Calculated properties

In2AlP3 (indium aluminum phosphide) (space group Imm2, No. 44); r²SCAN+rVV10; bulk modulus B: 77 GPa
I4/mcm Hf2Ge(211) on P-6m2 WC(10-10); r²SCAN+rVV10; work of separation: 4.29 J m⁻²; shortest distance across the interface: 1.98 Å; contact potential difference Φ(Hf2Ge) − Φ(WC): -1.22 eV
Pnma NiSi(001)/Ima2 Ca2Ga2O5(110) Schottky contact; r²SCAN+rVV10 with HSE06 band edges (remark: this method failed a lab check: a barrier's change between two metals on one substrate); n-type Schottky barrier height: 1.24 eV; p-type Schottky barrier height: 2.76 eV
R3m MoS2(0001) on Fdd2 PdF4(100); r²SCAN+rVV10; work of separation: 0.706 J m⁻²; shortest distance across the interface: 2.65 Å; interface dipole (ID): -4.46 eV
Fm-3m Al(111)/P-1 HfZrO4(101) [baddeleyite (-101)]; r²SCAN+rVV10 (remark: this method failed a lab check: work of separation); work of separation: 1.12 J m⁻²
Al(111)/rock salt-type LiF(110); r²SCAN+rVV10 (remark: this method failed a lab check: a work of adhesion's change between two substrates); work of separation: 0.410 J m⁻²; metal–substrate work of adhesion Wa (not exceeding 2σ_metal): 0.414 J m⁻²; Young contact angle θY: 127 deg
P-6m2 ZrTe(10-11) on C2/c ZnSiO3(010); r²SCAN+rVV10; shortest distance across the interface: 1.97 Å; interface dipole (ID): -0.195 eV
P6_3/mmc Ta2GaC(0001)/Fm-3m ScSb(100); r²SCAN+rVV10; work of separation: 2.85 J m⁻²; shortest distance across the interface: 2.76 Å; contact potential difference Φ(Ta2GaC) − Φ(ScSb): 0.840 eV